Computed values

* α-cristobalite SiO₂(101) with a single-silanol density of 4.9 nm⁻², band of the O-H stretch of weakly hydrogen-bonded OH bonded to Si (the lower in wavenumber of 2 such; one mode per cell) at the reacting site before the step Sn-O-H* + HfCl4 → Sn-O-HfCl3* + HCl (earlier: SnCl4 binds at O-H and loses Cl as HCl, then H2O replaces the grafted group's Cl with OH, releasing HCl (three times)), 1.6 nm² cell: r2SCAN+rVV10 (remark: not checked against measurements) surface-normal component of the infrared intensity per cell 16 km/mol